Calculated properties

At the GGA-PBEsol level, interstitial Cu at the Σ3 (112)[1-10] symmetric tilt grain boundary in rock-salt TiN (one solute atom per 0.88 nm²) (remark: not checked against measurements) shows a segregation energy at the most stable site, relative to an interstitial site in bulk TiN (negative = favourable) of -6.13 eV.